compound  symmetry  case  method  result  experimental value
Cu2SiSe3  #9  -  r²SCAN  modulus of rigidity (G) 32 GPa; Young's modulus E 83 GPa  -
Ho6WO12 (holmium tungsten oxide)  #148  (0001) surface plane  r²SCAN  specific surface energy 0.94 J/m²  -
Ac3Pt8Au  R3m  -  r²SCAN  modulus of rigidity (G) 46 GPa; Young's modulus E 124 GPa  -
NiWO4  P2/c  -  derived from displacements and Berry phases for the dielectric response (r2SCAN+U)  ω_min of the polar optical modes 184 cm-1  -
ordered CuAlTe0.5Se1.5  #5  -  r2SCAN+rVV10  average volume per atom 22.7 Å3/atom  -
CuIn5Se4S4  P-42m  -  HSE  computed band gap 1.42 eV  CuIn5Se4S4 (phase not stated): band gap = 1.3 eV (film, spray pyrolysis)
Cs2Na2B10O17  C2/c  -  HSE  computed band gap 6.46 eV  -
Sc2Zr5O13 (scandium zirconium oxide)  #146  (02-21) surface plane  r²SCAN  specific surface energy 1.38 J/m²  -